GaBr3 adsorbed on the hydroxylated α-Al2O3 (0001) surface (15.3 bridging OH nm⁻²), coverage 0.73 per nm², intact / r2SCAN+rVV10 / shortest bond from adsorbate Ga to surface O 1.92 Å / shortest hydrogen bond (O-H···Br, from the surface's H to the acceptor) 2.31 Å / largest change in Br-Ga bond length on adsorption 0.093 Å